Computed values

amorphous HfO₂ surface with 6.7 F atoms per nm², bis(ethylcyclopentadienyl)ruthenium adsorbed on a full inhibitor layer of aniline (bound by aniline → aniline*; 3.3 per nm²), cell footprint 1.19 nm² | rev-vdW-DF2//r2SCAN+rVV10 (remark: not checked against measurements; one patch of a glass that a learned potential made; the slab has a lower form) | molecular adsorption energy (negative if bound) -0.75 eV